Simulation summary

NiAs-type cobalt monoantimonide (P63/mmc), (11-20) surface plane, 9.6 Å film by PBEsol → surface energy 1.58 J/m²
TaZn2Al5 (C2/m), Ni_Zn, 25% Ni by r2SCAN → lattice constant a 5.515 Å, lattice constant b 5.373 Å, lattice constant c 8.496 Å, mean distance from the doped site to its 12 nearest neighbours 2.780 Å, change in volume per atom -3.536 %
Sc3NiZn2 (P4/mmm) by LDA (remark: doubtful: it includes the strain energy of another functional's geometry) → formation energy -0.42 eV per atom
CuHf2Bi3 (P-4m2), neutral Bi vacancy (5-fold site), 24-atom cell, from the pure elements by PET-OMat-S (machine-learned potential) → formation energy 2.13 eV
SrSbAsO6 (P312), (11-20) surface, 5.1 Å film by r2SCAN+rVV10 → ionization potential 6.63 eV
ScNiAl4 (P21/m), (110) surface, 7.6 Å film by r2SCAN+rVV10 → density of states within about 0.2 eV of the Fermi level 0.534 states/eV per atom
Mg3Ni8Sn (Cm) by r2SCAN → lattice constant a 8.289 Å, lattice constant b 4.786 Å, lattice constant c 8.313 Å
Bi2Sb2S3Se3 (Pmc21) by HISS → mean electron effective mass 0.40 electron masses
Pb3Hg3SeTe4S (Cm) by LDA (remark: doubtful: it includes the strain energy of another functional's geometry) → formation energy -0.18 eV per atom
Sr3Ca3As4P2 (P-62m) by HSE06 → theoretical widest gap near the Fermi level 0.759 eV, theoretical gap between filled and empty levels 0.759 eV
Mg2SSe (Pmmn), (100) surface plane, 3.8 Å film by PBEsol → electron affinity 3.47 eV
MgPt2Ni (I4/mmm), (100) surface plane, 5.9 Å film by PBEsol+DMFT → largest lasting moment of a d shell in the paramagnet 0.716 μB, largest instantaneous moment of a d shell 1.058 μB, mass enhancement of the quasiparticles 2.450
Sr2Pt2SiGe5 (Amm2) by vdW-DF-C09 (remark: doubtful: it includes the strain energy of another functional's geometry) → formation energy -0.69 eV per atom
Ni5Si (Pmmn), (001) surface plane, 9.8 Å film by PBEsol → surface energy 2.72 J/m²
SrZrAs2O8 (C2/m) by PBEsol → formation energy -2.22 eV per atom
RhNiCu2 (R-3m), (11-20) surface plane, 5.1 Å film by r2SCAN → work function 4.40 eV
NbVC (P3m1), Va_C⁰ (next to 6 V), 36-atom cell by r2SCAN → density of states within about 0.4 eV of the Fermi level 0.640 states/eV per atom
Sc5In2Al (I4/mmm), (100) surface, 6.7 Å film by HISS (remark: doubtful: it includes the strain energy of another functional's geometry) → surface energy 1.21 J/m²
Y3Cu3Sb4 (I-43d), Ge substituting for Sb, 1 in 16 by LDA → theoretical gap between filled and empty levels 0.000 eV
Ir3Ge (I4/mcm) by PET-OMat-S (machine-learned potential) → lowest optical phonon at the zone centre (negative if imaginary) 62.95 cm⁻¹
TiTaZnC (R3m), (11-20) surface plane, 4.6 Å film by r2SCAN → work function 3.64 eV
Cs2MnCl6 (Fm-3m), (110) surface plane, 10.7 Å film by HSE06 → ionization potential 7.68 eV
SnSe3 (P21/m), (100) surface plane, 11.1 Å film by HSEsol → electron affinity 4.51 eV
Sc2SiS (R-3m), (11-20) surface plane, 3.7 Å film by r2SCAN → ionization potential 4.39 eV
Mn27Co2 (Cm), close pair by PET-OMat-S (machine-learned potential) → interaction energy of the pair (negative for attraction) -0.184 eV
LaSc2NO2 (P-3m1), neutral Sc vacancy, 24-atom cell, from the pure elements by LAK (remark: doubtful: it includes the strain energy of another functional's geometry) → formation energy 3.64 eV
stannite copper cadmium tin selenide (I-42m) by HSE06 → theoretical gap between filled and empty levels 0.608 eV
IrSnS4 (P2/m), sheet, 2 layers by optB88-vdW → ionization potential 5.88 eV
Ra2ScSbO6 (Fm-3m) by PBEsol → theoretical widest gap near the Fermi level 3.228 eV, theoretical gap between filled and empty levels 3.228 eV
GdZnPO (R-3m), (11-20) surface plane, 9.7 Å film by MACE-MPA-0 (machine-learned potential) → surface energy 1.03 J/m²
Y2PtSi3 (P6/mmm), Co substituting for Pt, 1 in 4 by LDA → density of states within about 0.4 eV of the Fermi level 0.372 states/eV per atom
Ir3InAl2 (P4/mmm) by BLYP → density of states within about 0.4 eV of the Fermi level 0.251 states/eV per atom